DFT results

gas-phase reaction Ru(C2H5)Cp(CO)2 + Si(OH)(NH2)3 → Ru(OSi(NH2)3)Cp(CO)2 + C2H6, second reactant: a molecular model of a silanol on nitride; surface modeled: silicon nitride; ωB97M-V//ωB97X-D3(BJ) (remark: not checked against measurements); enthalpy of activation at 298 K (singlet pathway, from separated reactants) 200.8 kJ mol⁻¹